zinc-blende GaAs (F-43m), S on As's site next to Sn on Ga's site, charge 0, C3v symmetry, local vibrational mode: the only one, 2-fold degenerate
functional: r2SCAN
remark: the structure may be metastable in r2SCAN
harm. freq.: 319 cm⁻¹
harmonic vibrational frequency (64-site supercell, single k-point): 323 cm⁻¹
harmonic vibrational wavenumber after ³²S → ³⁴S isotopic substitution at the S atom of the defect: 312 cm⁻¹

ferroelectric Pca2_1 ZrO2(111) film sandwiched between Ru(0001) electrodes under short-circuit conditions, 6 cation planes thick, hcp Ru strained to fit the film, abrupt single-domain model, polarization counted from cubic fluorite, with 1 O added for each outermost cation at its top interface, polarized away from the top interface
functional: PBEsol on r²SCAN+rVV10 geometries
remark: not checked against measurements; includes any change in the interface's reconstruction
relative formation energy ΔE_f (stoichiometric interface as zero, O2 reservoir at 0 K, uncorrected): -2.25 eV per O added

amorphous 3:2:1 indium-gallium-zinc oxide, Ga atom (bonded to 4 O; 3.67 Å from the defect) at an O vacancy holding one H (charge -1; as H on metal; the missing O was bonded to 1 In, 1 Ga and 1 Zn; nearest metals In at 1.9 Å, Ga at 2.0 Å, Zn at 2.4 Å, In at 2.5 Å and Ga at 3.0 Å)
functional: LAK on r²SCAN geometries
remark: such values missed their lab check; a learned potential made the glass; it may ionize in a larger cell; metals trap two of the electrons, and in HSE06 such forms are almost never as stable as charge +1; includes a lasting rearrangement of the glass
gallium-71 quadrupolar coupling C_Q: -15.8 MHz

3C-silicon carbide (F-43m), substitutional Mg impurity at the Si site, 3C polytype, charge 0, spin 1, about C3v symmetry, nucleus: Si with 4 C at 1.86 to 1.89 Å, 1.86 Å from the atom with the most spin, mean of 6 alike
functional: HSE06
remark: the isotropic part lacks core polarization
isotropic hyperfine constant a(²⁹Si): 11.0 MHz
anisotropic part b of the silicon-29 hyperfine interaction (where A∥ = a + 2b): -0.59 MHz